crystal  symmetry  functional  net spin moment [μB/atom]
Ga2SbS2  P-3  r2SCAN+D4  0.00